Formula  Symmetry  Theory  Formation enthalpy [eV per atom]  lab value
Li3B2C6  P6/mmm  DFT (PBE)  -0.21  -
Mn2Hg3Se5  No. 119  r2SCAN+rVV10  -0.49  -
WMn5B4  P41212  DFT (r2SCAN)  -0.33  -
NiBO3  No. 51  r2SCAN+rVV10  -1.73  -
Sb2Te3  No. 220  r2SCAN+rVV10  0.04  Sb2Te3 (rhombohedral, R-3m): formation enthalpy -56.5 kJ/mol (298 K)
Ru2MnBa3O9  No. 164  r2SCAN+U  -2.27  -
Ga4Ni3Ca12  No. 146  DFT (r2SCAN)  -0.20  -
Co3Ni  I4/mmm  DFT (r2SCAN)  0.00  -
NpMn2Ge2  I4/mmm  DFT (r2SCAN)  -0.51  -
Hf2CrRb2O6  No. 12  DFT (r2SCAN)  -2.79  -
Au2BaS2  No. 141  r2SCAN+rVV10  -1.07  -
TiCu4S4  No. 215  r2SCAN+rVV10  -0.71  -